Calculations on Ca2MgF6 (No. 136) with r2SCAN meta-GGA yield an average Ca Bader charge of 1.68 e, an average Mg Bader charge of 1.80 e and an average F Bader charge of -0.86 e.